| Compound | Symmetry | Functional | Volume [Å³/atom] |
|---|---|---|---|
| Ti5Ta4Cu | P4/mmm | MACE-MPA-0 (machine-learned potential) | 17 |
| Al5NiRu4 | C2/m, No. 12 | HSE06 | 13 |